Calculated properties

Within DFT-PBE, a PtCuGaAs(11-20) slab (space group P3m1) (film thickness 7.6 Å) (remark: doubtful: it includes the strain energy of another functional's geometry) is found to have a surface energy of 0.69 J/m².
The (110) facet of gupeiite (triiron silicide) (film thickness 4.0 Å) was studied in DFT-PBEsol (remark: doubtful: it includes the strain energy of another functional's geometry), where its surface energy equals 2.60 J/m².
The (100) surface of SnSiO4 (space group P-421m) (9.1 Å film) was studied in DFT-PBE, where its surface energy equals 0.74 J/m².
Within DFT-PBEsol, a TaReS$_{2}$Te$_{2}$(110) slab (space group Imm2) (film thickness 15.3 Å) is found to have a surface energy of 0.59 J/m².
Within DFT-PBEsol, a VNbO$_{4}$(110) slab (space group I4$_{1}$md) (film thickness 4.7 Å) is found to have a surface energy of 1.05 J/m².
Within PET-MAD-S 1.6 (machine-learned potential), the (11-20) surface of SnGe2SeTe2 (space group P3m1) (6.4 Å film) (remark: doubtful: the cell's symmetry or starting geometry may have kept it from a lower structure) is found to have a surface energy of 0.43 J/m².
Within PET-OMAD-S (machine-learned potential), a titanium orthosilicate(010) slab (space group Cmmm) (film thickness 15.7 Å) is found to have a surface energy of 1.16 J/m².
Within SevenNet-0 (machine-learned potential), a Nb$_{2}$W$_{3}$(110) slab (space group C2/m) (film thickness 4.3 Å) is found to have a surface energy of 3.09 J/m².
Within DFT (LDA), an AlGaAs$_{2}$(010) slab (space group Cm) (film thickness 11.9 Å) is found to have a surface energy of 0.77 J/m².
a HfWN$_{2}$(11-20) slab (space group P-6m2) (film thickness 8.8 Å) was studied in DFT-r2SCAN, where its surface energy equals 2.65 J/m².
Within MACE-MPA-0 (machine-learned potential), the (010) surface of HfWO4 (space group Cmmm) (6.9 Å film) is found to have a surface energy of 0.93 J/m².
a marcasite-type nickel diantimonide(010) slab (film thickness 9.5 Å) was studied in DFT-r2SCAN (remark: doubtful: it includes the strain energy of another functional's geometry), where its surface energy equals 0.81 J/m².
Within DFT (LDA), an AlCu(001) slab (space group C2/m) (film thickness 4.3 Å) (remark: doubtful: it includes the strain energy of another functional's geometry) is found to have a surface energy of 1.40 J/m².
Within DFT-PBE, a TiMoCu$_{2}$(100) slab (space group Pmn2$_{1}$) (film thickness 8.8 Å) is found to have a surface energy of 1.62 J/m².
a TaNbN(100) slab (space group P4/nmm) (film thickness 4.7 Å) was studied in DFT-PBE, where its surface energy equals 2.43 J/m².
Within DFT-PBEsol, a tantalum pentoxide(010) slab (space group Cmmm) (film thickness 13.1 Å) (remark: doubtful: it includes the strain energy of another functional's geometry) is found to have a surface energy of 0.84 J/m².
a magnesium metasilicate(11-20) slab (space group R3c) (film thickness 4.9 Å) was studied in DFT-PBE, where its surface energy equals 1.02 J/m².
Within PET-OMat-S+D3(BJ) (machine-learned potential), the (100) surface of NbAs2 (space group C2/m) (12.3 Å film) is found to have a surface energy of 1.74 J/m².
The (11-20) surface of ScAlN2 (space group P3m1) (8.3 Å film) was studied in vdW-DF-C09 (remark: doubtful: it includes the strain energy of another functional's geometry), where its surface energy equals 1.87 J/m².
a Rh$_{2}$Sn(010) slab (space group Pnma) (film thickness 8.4 Å) was studied in DFT-PBEsol, where its surface energy equals 1.82 J/m².
Within DFT-PBE, a TaCo$_{2}$Al(110) slab (space group P4/mmm) (film thickness 7.9 Å) (remark: doubtful: it includes the strain energy of another functional's geometry) is found to have a surface energy of 2.47 J/m².
The (110) surface of zinc-blende GaN (space group F-43m) (11.1 Å film) was studied in DFT-PBEsol, where its surface energy equals 1.94 J/m².
Within DFT-PBE, a NiFe(110) slab (space group P4mm) (film thickness 3.5 Å) is found to have a surface energy of 2.25 J/m².
Within DFT-PBEsol, the (001) surface of ZrHfO4 (space group P2/c) (5.3 Å film) is found to have a surface energy of 1.28 J/m².
a Si$_{2}$CGe(11-20) slab (space group P3m1) (film thickness 8.5 Å) was studied in PET-OMAD-S (machine-learned potential), where its surface energy equals 0.46 J/m².
a TaNb$_{2}$Ru$_{9}$(0001) slab (space group P-3m1) (film thickness 13.3 Å) was studied in MACE-MPA-0 (machine-learned potential), where its surface energy equals 2.20 J/m².
Within PW91, the (100) surface of In2AlAs2Sb (space group Imm2) (8.5 Å film) (remark: doubtful: it includes the strain energy of another functional's geometry) is found to have a surface energy of 0.44 J/m².
Within MACE-MPA-0 (machine-learned potential), a rock-salt indium monotelluride(110) slab (film thickness 4.4 Å) is found to have a surface energy of 0.17 J/m².
The (101) surface of tetragonal WSi2 (space group I4/mmm) (6.0 Å film) was studied in DFT (LDA) (remark: doubtful: it includes the strain energy of another functional's geometry), where its surface energy equals 2.56 J/m².
an orthorhombic platinum silicide(010) slab (film thickness 5.4 Å) was studied in PET-MAD-S 1.6 (machine-learned potential), where its surface energy equals 1.59 J/m².
Within DFT-PBE, a Cd$_{5}$S$_{4}$Se(11-20) slab (space group R3m) (film thickness 4.2 Å) is found to have a surface energy of 0.26 J/m².
a TiSi2-type titanium digermanide(010) slab (film thickness 6.4 Å) was studied in DFT-PBEsol, where its surface energy equals 1.50 J/m².